beta-Nb2C (space group P-31m), (11-20) surface, 10.8 Å film
functional: DFT (PBEsol)
D(E) averaged from about 0.2 eV below to about 0.2 eV above EF: 0.707 states/eV per atom

tetragonal Cu₃Pt₄(100) surface (space group I4/mmm, No. 139), 6.8-Å-thick slab
functional: hybrid DFT (HSE06)
D(E) averaged from about 0.2 eV below to about 0.2 eV above EF: 0.425 states/eV per atom

hexagonal BiSnAu₂(11-20) surface (space group P-6m2, No. 187), 8.9-Å-thick slab
functional: DFT (PBEsol)
D(E) averaged from about 0.2 eV below to about 0.2 eV above EF: 0.440 states/eV per atom

AuAgIn (space group P4/nmm)
functional: BEEF-vdW
D(E) averaged from about 0.2 eV below to about 0.2 eV above EF: 0.335 states/eV per atom